Within HSEsol, Nb on Hf's site next to Sc on Hf's site in monoclinic HfO2 (P21/c) (in its lowest form at each charge) (remark: the supercell may bias an open shell's anisotropy; not checked against measurements) is found to have a change in formation energy per unit tensile biaxial strain in the (001) plane for charge state -1 with the Fermi level at the valence band maximum of 18 meV/% and a strain coefficient of the formation energy for uniaxial stress along [100], tension positive, charge state q = -1, EF = VBM of -43 meV/%.